Q: What does DFT (r2SCAN) give for the (10-1) facet of Sc2Rh3Ga9 intermetallic [C2/c]?
A: The work function φ is 4.0 eV.

Q: What does DFT (r2SCAN) give for the (510) facet of FeSi (iron monosilicide) [C2/m]?
A: The work function φ is 4.6 eV.

Q: What does DFT (r2SCAN) give for the (0001) facet of zirconium thallium nitride (Zr2Tl2N) [P-3m1]?
A: The work function φ is 4.4 eV.

Q: What does r2SCAN+rVV10 give for the Hf2AlN MAX phase(10-10) surface?
A: The work function φ is 3.8 eV.